Calculated properties

Formula  Theory  Remark  Result
P-3m1 CaI2(0001) on F-43m ZnS(110)  r²SCAN+rVV10  -  work of separation 0.197 J/m²; shortest distance across 3.75 Å; interface dipole -0.256 eV
hexagonal Ta4AlC3(0001)/cubic TiC(100) stack  r²SCAN+rVV10  -  work of separation 4.07 J/m²; shortest distance across 2.22 Å; contact potential 0.322 eV
cubic ZnSe(110)/cubic ThO2(110) stack, coincidence cell 3  r²SCAN+rVV10  -  work of separation 0.526 J/m²; shortest distance across 1.91 Å; interface dipole 1.75 eV
P4/mbm Nb3Si2(100) on I41/a CaWO4(101)  r²SCAN+rVV10  this method failed a lab check: work of separation  work of separation 1.18 J/m²
body-centered cubic Na(110)/β-ThCl4(101) stack  r²SCAN+rVV10  this method failed a lab check: work of separation  work of separation 0.402 J/m²
cubic Mo3Ga(100)/cubic ZrN(100) stack  r²SCAN+rVV10  -  work of separation 2.83 J/m²; shortest distance across 2.11 Å; contact potential 1.77 eV
tetragonal WSi2(110)/tetragonal CoPt(101) stack  r²SCAN+rVV10  -  work of separation 4.34 J/m²; shortest distance across 2.46 Å; contact potential -0.831 eV
hexagonal Mg(0001)/trigonal Sb2Te(0001) stack  r²SCAN+rVV10  -  work of separation 0.609 J/m²; shortest distance across 2.86 Å; contact potential -0.477 eV
R-3m Sr3P2O8(0001) on Pm-3m SrTiO3(100)  r²SCAN+rVV10  -  work of separation 0.872 J/m²; shortest distance across 2.10 Å; interface dipole -2.14 eV
Pmc21 ScAlN2(100) [wurtzite (11-20)] on R-3c CaCO3(10-11)  r²SCAN+rVV10  -  work of separation 1.28 J/m²; shortest distance across 1.89 Å; interface dipole 1.56 eV
cubic Ca3SnO(110)/cubic InP(110) stack  r²SCAN+rVV10  -  work of separation 1.01 J/m²; shortest distance across 2.72 Å; interface dipole -2.06 eV
Pm-3m Mg3NF3(100) on F-43m InAs(110)  r²SCAN+rVV10  -  work of separation 0.529 J/m²; shortest distance across 2.42 Å; interface dipole -1.44 eV
P-3m1 PtSe2(0001) on P63/m Nb3Te4(11-20)  r²SCAN+rVV10  -  work of separation 0.265 J/m²; shortest distance across 2.65 Å; contact potential 0.426 eV
trigonal Ti2O(10-10)/cubic RuSi(100) stack  r²SCAN+rVV10  this method failed a lab check: work of separation  work of separation 4.58 J/m²
cubic AlP(110)/hexagonal MgTe(11-20) stack  r²SCAN+rVV10  -  work of separation 0.468 J/m²; shortest distance across 2.52 Å; interface dipole 0.129 eV
rhombohedral PdCoO2(0001)/monoclinic B4C(010) stack  r²SCAN+rVV10  this method failed a lab check: work of separation  work of separation 4.87 J/m²
monoclinic ScAl3N4(010) [wurtzite (11-20)]/hexagonal CuScO2(10-10) stack  r²SCAN+rVV10  -  work of separation 1.57 J/m²; shortest distance across 1.75 Å; interface dipole -0.113 eV
Pnma MoO3(100) on I41/amd TiO2(112)  r²SCAN+rVV10  -  work of separation 0.523 J/m²; shortest distance across 2.35 Å; interface dipole -1.07 eV
InSe(0001) (P63/mmc)/rhombohedral Sr3P2O8(0001) stack  r²SCAN+rVV10  -  work of separation 0.264 J/m²; shortest distance across 3.26 Å; interface dipole 0.348 eV
Pnma MoGe2(001) on I4/mmm WSi2(101)  r²SCAN+rVV10  -  work of separation 3.20 J/m²; shortest distance across 2.35 Å; contact potential -0.921 eV
Au(001) on top of tetragonal zirconia-type HfO2(101)  r²SCAN+rVV10  this method failed a lab check: a work of adhesion's change between two substrates  work of separation 0.810 J/m²; work of adhesion (at most twice the metal's surface energy) 0.815 J/m²; contact angle 115 degrees
orthorhombic IrGe(011)/fcc Cu(100) stack, coincidence cell 4  r²SCAN+rVV10  -  work of separation 2.68 J/m²; shortest distance across 2.25 Å; contact potential 0.0895 eV
P-3m1 Ni2In3(10-10) on P63/mmc Ru(10-10)  r²SCAN+rVV10  -  work of separation 4.43 J/m²; shortest distance across 2.58 Å; contact potential -0.551 eV
cubic YNiBi(110)/tetragonal CuInSe2(110) stack  r²SCAN+rVV10  -  work of separation 1.28 J/m²; shortest distance across 2.39 Å; interface dipole -1.11 eV
cubic LuMg(110)/cubic CoSi2(110) stack  r²SCAN+rVV10  -  work of separation 3.90 J/m²; shortest distance across 2.65 Å; contact potential -1.16 eV
P-3m1 Ta2C(01-11) on P4/mmm NbIr(101)  r²SCAN+rVV10  -  work of separation 4.38 J/m²; shortest distance across 2.27 Å; contact potential 0.218 eV
B1 LiF(100)/hexagonal BeO(10-10) stack  r²SCAN+rVV10  -  work of separation 0.863 J/m²; shortest distance across 1.61 Å; interface dipole -1.06 eV
face-centered cubic Pt(111)/cubic MgAu(100) stack, coincidence cell 4  r²SCAN+rVV10  -  work of separation 3.58 J/m²; shortest distance across 2.58 Å; contact potential 2.23 eV
body-centered cubic Na(110)/hexagonal Mn5Ge3(10-10) stack  r²SCAN+rVV10  -  work of separation 1.22 J/m²; shortest distance across 2.90 Å; contact potential -1.86 eV
cubic BeSe(110)/cubic GeTe(110) stack  r²SCAN+rVV10  -  work of separation 0.217 J/m²; shortest distance across 3.58 Å; interface dipole -0.0407 eV
bct In(110)/L12 VRh3(100) stack  r²SCAN+rVV10  -  work of separation 3.25 J/m²; shortest distance across 2.66 Å; contact potential -0.587 eV
P63/mmc VP(10-10) on P-3m1 Ag2F(01-11)  r²SCAN+rVV10  -  work of separation 1.71 J/m²; shortest distance across 2.04 Å; contact potential 0.241 eV